TaNb2WCo8 (space group P3m1), point defect V_{Nb}^{0} (next to 12 Co, 1 Nb and 3 Ta), 36 atoms per supercell, pure elements as reference by HSE06 hybrid DFT (remark: doubtful: it includes the strain energy of another functional's geometry) → energy of formation -14.0 eV
Mg6GaO8 (space group Fm-3m), point defect V_{Mg}^{0}, 30 atoms per supercell, pure elements as reference by HSE06 hybrid DFT (remark: doubtful: it includes the strain energy of another functional's geometry) → energy of formation 10.7 eV